tetragonal HfSeI (P4₂/mmc) by r2SCAN+rVV10 -> E_f -1.25 eV atom⁻¹
hexagonal KBa₄Cd₂Al₃Bi (P6̄m2) by r²SCAN -> E_f -0.45 eV atom⁻¹
monoclinic Na₂ZnGeO₄ (Pc) by r2SCAN+rVV10 -> E_f -1.92 eV atom⁻¹
LiIn2SbO6 (Pmn21) by r2SCAN+rVV10 -> E_f -1.92 eV atom⁻¹
Sb(SeO3)F (P21/m) by r2SCAN+D4 -> E_f -1.34 eV atom⁻¹
ZrV2H3 (R3m) by r²SCAN -> E_f -0.34 eV atom⁻¹
K2Sn2Ge2O7 (P-3m1) by r²SCAN -> E_f -1.82 eV atom⁻¹
rhombohedral NaGeH(OH) (R3̄m) by r2SCAN+rVV10 -> E_f -0.80 eV atom⁻¹